Simulation summary

At the transition-state theory on rev-vdW-DF2//r²SCAN+rVV10 level, the reaction Hf(NMe2)4 → C8H23HfN4* + H* (by C-H scission; Hf(NMe2)4 = tetrakis(dimethylamido)hafnium) at a full inhibitor layer of aniline (bound by aniline → C6H6N* + ½ H2; 4.3 per nm²), less one molecule per cell, on bare (110) face of NiAl (0.92 nm² cell, gas at 10 Pa) (remark: not checked against measurements; crowded by its periodic images; with estimated vibrations) shows an Ea(from adsorbed state, 250 °C) in the Arrhenius rate law of 1.40 eV and a decadic logarithm of the rate coefficient in s⁻¹ for reaction out of the adsorbed state at 250 °C of -4.9.

According to HSE06 ΔSCF on r²SCAN+rVV10 geometries, a C atom (bonded to 3 H and C) of intact adsorbed acetic acid on buckled-dimer Si0.5Ge0.5(100)p(2×2) surface without adsorbates (coverage 0.82 per nm²) (remark: not checked against measurements; one random arrangement of the alloy; less sure, as electrons probably drifted into a level that the hole pulls down) has a C 1s core-level shift with respect to C bound to 3 H and another C in gaseous AcOH of -0.19 eV.